compound  symmetry  system  theory  result
RbCoSiO4  Pnma, No. 62  -  PBE+U  lattice parameter along the a axis 8.664 Å; unit-cell edge length b 5.766 Å; lattice parameter c 9.243 Å
hexagonal-diamond Ge  P63/mmc  +3.6% biaxial strain in the (0001) plane, other dimensions held  GGA-PBEsol  energy difference ΔE with respect to the unstrained lattice 29.30 meV per atom; average in-plane stress (tensile positive) 5.319 GPa